DFT results

[RPBE//rev-vdW-DF2] the reaction CH3NH2* → CH3NH* + H* on Mo(110): forward activation barrier from the adsorbed reactant = 0.91 eV, TS energy vs. gas-phase reactant = 0.25 eV
[transition-state theory on r2SCAN+rVV10] clean Pt(111) surface, reaction [C4H9S]* + MoO2Cl2 → Cl* + [C4H9S]MoO2Cl at a full inhibitor layer of butanethiol (bound by BuSH → C4H9S* + ½ H2; 5.4 per nm²), less one molecule per cell,, 1.67 nm² cell, gas at 10 Pa (remark: not checked against measurements; from a constrained structure, not a true saddle; the products lie above the transition state; the top may be a constrained point on the way into the layer; with estimated vibrations): base-10 logarithm of the reactive sticking coefficient, 400 °C = -8.3
[r2SCAN] dangling bond of Si3≡C• type near the Al₂O₃/4H-SiC(0001) interface, 1.0 Å into the 4H-SiC from interface 2, the C face, (000-1), of 4H-SiC against Al2O3, total charge +1, reaction: among the atoms of C-H + H on an anion, a step that breaks C-H, O-Al and O-H and forms C-H, O-H and Al-O (remark: one path at one site in one model; a more direct path may be much lower; only H's modes are counted; not checked against measurements): ZPE correction to the forward barrier (H) = -0.195 eV, ΔZPE of the forward barrier for D = -0.138 eV, zero-point correction to the reverse barrier with hydrogen = -0.201 eV, ΔZPE of the reverse barrier with deuterium = -0.142 eV, ZPE correction to the reaction energy (H) = 0.006 eV, zero-point energy correction to the reaction energy, with deuterium = 0.004 eV
[optB88-vdW//rev-vdW-DF2] the reaction CH3C(CH2)OH* → CH3C(CH)OH* + H* on Ru/Si-terminated CsCl-type RuSi(110) (remark: not checked against measurements): ΔE_rxn (species adsorbed separately) = 0.48 eV
[r2SCAN+rVV10] HNEt2 adsorbed on amorphous SiO2 with 4.1 OH per nm², coverage 0.69 per nm², intact (remark: one small patch, and a learned potential made the glass; the surface is metastable, as it has a lower form; at best metastable, as a reacted form is lower in r2SCAN+rVV10): net atoms-in-molecules (Bader) charge on the adsorbate = 0.13 e, vacuum level shift ΔE_vac due to adsorption = -0.26 eV
[r2SCAN with semicore states] InGaZnO₄ in a low-density amorphous state at 5.53 g/cm³, O atom (bonded to 2 In, 1 Ga and 1 Zn at 1.84 to 2.38 Å), defect-free, quenched sample 7 (remark: such values missed their lab check; a learned potential made the glass): ¹⁷O quadrupolar coupling constant C_Q = -2.63 MHz
[transition-state theory on r2SCAN+rVV10] bare Ru(0001), reaction Ru(dmbd)(CO)3 → C9H9O3Ru* + H* (by C-H scission; Ru(dmbd)(CO)3 = tricarbonyl(2,3-dimethylbutadiene)ruthenium) at a full inhibitor layer of ethanol (bound by EtOH → C2H5O* + ½ H2; 5.7 per nm²), less one molecule per cell,, 1.57 nm² cell, gas at 10 Pa (remark: not checked against measurements; an unconfirmed saddle; assumes that the H is carried off; the inhibitors move aside, over an unknown barrier; with estimated vibrations): log10 of the net rate per site in s⁻¹ at 150 °C, for this reaction in the absence of competing ones = -12.3, log10 of the net rate per site in s⁻¹ at 250 °C, for this reaction in the absence of competing ones = -10.5, log10 of the net rate per site in s⁻¹ at 350 °C, for this reaction in the absence of competing ones = -9.2
[DD-r2SCAN] monoclinic hafnium dioxide (P2₁/c, No. 14), Liᵢ–v_Hf center, in its lowest form at each charge (remark: not checked against measurements): relaxation volume at charge -1, Fermi level at the top of the valence band = 3.2 Å3, trace of the relaxation volume tensor for q = -1, EF at the CBM = 1.9 Å3, rate of change of the formation energy with equibiaxial tensile strain in (001), charge -1, Fermi level at the top of the valence band = -16 meV/%, strain sensitivity of the charged-state formation energy at the VBM, q = -1, uniaxial tensile stress along [100], signed per unit tensile strain = -101 meV/%
[r2SCAN + T-matrix and Boltzmann transport] cubic boron monoarsenide, N_As defect, charge -1, 1 unpaired electron, N relaxed off the site, no free-carrier scattering, 1e20 defects/cm³ (remark: this method missed its lab check on dopants that give free carriers; leaves out scattering by the defect's spin or reorientation): mean phonon-defect scattering rate τ⁻¹ at 1.5 THz from the force-constant perturbation VK alone = 0.41 ns⁻¹, mean phonon-defect scattering rate τ⁻¹ at 2 THz from the force-constant perturbation VK alone = 1.4 ns⁻¹, mean phonon-defect scattering rate τ⁻¹ at 3 THz from the force-constant perturbation VK alone = 12 ns⁻¹, mean phonon-defect scattering rate τ⁻¹ at 4 THz from the force-constant perturbation VK alone = 65 ns⁻¹, mean phonon-defect scattering rate τ⁻¹ at 6 THz from the force-constant perturbation VK alone = 54 ns⁻¹, mean phonon-defect scattering rate τ⁻¹ at 8 THz from the force-constant perturbation VK alone = 65 ns⁻¹
[PBEsol] isolated Cu atom adsorbed at the B-type ledge of Al(111) (triangular microfacet geometry): step attachment energy at the ascending step edge, relative to the terrace (negative if bound to the step) = -0.937 eV
[r2SCAN-D4//ωB97X-D3(BJ)] gas-phase electron-impact dissociative ionization e + LaFCl₂ → LaCl₂⁺ + F + 2e (remark: not checked against measurements): thermochemical onset at 0 K = 12.66 eV
[scalar-relativistic r2SCAN] isolated neutral S–Pb atom pair, lowest electronic state found, the interaction energy over the bare nuclei's repulsion (remark: not checked against measurements): screening function φ(0.7 Å) = 0.0239, screening function φ(0.8 Å) = 0.0166, screening function φ(0.9 Å) = 0.0116
[rev-vdW-DF2] bare Cu(111) surface, ordered monolayer of the sulfonic acid C10H5F17O3S (R-SO3H → RSO3* + ½ H2, R = 1H,1H,2H,2H-perfluorodecyl), 3.04 molecules per nm², 1 per cell (remark: this kind of calculation missed its lab check; such changes were mostly too negative): work function shift ΔΦ on coating = -0.01 eV
[r2SCAN-D4//ωB97X-D3(BJ)] gas-phase dissociation BMe(NH2)2 → BMe(NH2) + NH2 (remark: not checked against measurements): energy required to break the bond at T = 0 K = 5.12 eV
[CCSD(T)//ωB97X-D3(BJ)] the gas-phase dissociative ionization e⁻ + BMe2(OH) → BMe2⁺ + OH + 2 e⁻ (remark: not checked against measurements): thermochemical onset at 0 K = 12.46 eV
[B2GP-PLYP-D3(BJ)//ωB97X-D3(BJ)] gas-phase dissociation Hf(OMe)3 → Hf(OMe)2 + OCH3 (remark: not checked against measurements): energy required to break the bond at T = 0 K = 4.88 eV
[scalar-relativistic Hartree-Fock] isolated neutral P–Pb atom pair, lowest electronic state found, classical scattering by the repulsive part of the potential, by centre-of-mass energy (remark: not checked against measurements): momentum-transport cross section for collisions at 100 eV = 4.42 Å², momentum-transport cross section for collisions at 300 eV = 2.70 Å², momentum-transport cross section for collisions at 1000 eV = 1.45 Å², momentum-transport cross section for collisions at 3000 eV = 0.728 Å²
[RPBE on r2SCAN+rVV10 geometries] a shorted capacitor of wurtzite Al0.67Sc0.33N (0001) between Al(111) electrodes, 8 cation planes thick, ordered alloy with zigzag chains of the rarer cation, fcc Al strained to fit the film, abrupt single-domain model, with 1/3 F added for each outermost cation at its top interface, polarized toward the top interface (remark: not checked against measurements; an electrode reconstructed; an electrode reconstructed in the reference capacitor; includes any change in the interface's reconstruction): energy change from the stoichiometric interface (relative to F2 at 0 K, uncorrected) = -3.56 eV per F added
[a mean-field microkinetic model on r2SCAN+rVV10//rev-vdW-DF2 (worse than guessing on published processes)] thermal ALD of Ir on Ir(111) from Ir(acac)(CO)2, then AlH3(N(CH3)3), doses: 10 Pa for 2 s then 100 Pa for 10 s, with 5 s purges, acac: acetylacetonate (remark: this model missed its lab check; the model has no sink for the precursor's carbon, so any that stays limits growth; no growth of Ir, with solid IrAl favoured; that may be false, as this functional puts deposition too far uphill; not yet steady): net growth per cycle of iridium at a deposition temperature of 200 °C = 0.00 atoms/nm²
[ωB97M-V//r2SCAN+rVV10] butanal adsorbed on Si(100)-(2×1), with one OH and one H on each dimer, and every OH on the same side of the row, coverage 0.85 per nm², intact (remark: not checked against measurements; at best metastable, as a reacted form is lower in r2SCAN+rVV10): E_slab+ads − E_slab − E_ads,free = -0.68 eV
[HSE06] α-Ga2O3 (R-3c), Nb on Ga's site, with the pure elements as reservoirs (remark: a hybrid suits this metal reservoir poorly; not checked against measurements): defect formation enthalpy with the Fermi energy at midgap = -3.09 eV, most stable charge state with the Fermi level at midgap = 2 e, formation energy in the +2 charge state with the Fermi level at the valence band maximum = -7.73 eV, formation energy in the +1 charge state with the Fermi level at the valence band maximum = -3.97 eV, formation energy in the 0 charge state with the Fermi level at the valence band maximum = 0.64 eV
[r2SCAN on r2SCAN+rVV10 geometries] amorphous Si3N4 with 4.3 NH2 and 4.3 NH per nm², O atom (in CH3O3S; bonded to S; one of 2 alike) of reacted MeSO3H (split into CH3O3S (on Si) and H (on N)), coverage 0.86 per nm² (remark: one small patch, and a learned potential made the glass; the surface is metastable, as it has a lower form; other products may be lower): ground-state QTAIM charge of O = -1.33 e, final-state partial charge on O from Bader analysis, including the charge of the core hole = -0.73 e, Bader electrons gained by the adsorbate upon core-hole creation (overestimates the charge transfer) = 0.09
[r2SCAN+rVV10] a free-standing (001) film of 6 cation layers cut from monoclinic (P21/c) Hf0.5Zr0.5O2, Hf and Zr in alternate planes, with 2 × (O added as a peroxide) on each face per 27 Å² cell (remark: not checked against measurements): average net cation charge from Bader analysis in cation layer 1, counted from the termination with the higher vacuum level = 2.62 e, average net cation charge from Bader analysis in cation layer 2, counted from the termination with the higher vacuum level = 2.66 e, average net cation charge from Bader analysis in cation layer 3, counted from the termination with the higher vacuum level = 2.66 e, average net cation charge from Bader analysis in cation layer 4, counted from the termination with the higher vacuum level = 2.66 e, average net cation charge from Bader analysis in cation layer 5, counted from the termination with the higher vacuum level = 2.66 e, average net cation charge from Bader analysis in cation layer 6, counted from the termination with the higher vacuum level = 2.62 e
[ωB97M-V//ωB97X-D3(BJ)] gas-phase dissociation Me-amd⁺ (rearranged) → CH3NC(CH3)N⁺ (rearranged) + CH3, parent molecule: the neutral radical of the N,N'-dimethylacetamidinato ligand (remark: not checked against measurements): dissociation energy D_0 = 1.63 eV